compound & symmetry & system & functional & calculated band gap [eV] \\
\hline
GaBP$_2$ & P-4m2 & uniaxial [100] strain of +0.8% & evGW@r2SCAN & 1.52 \\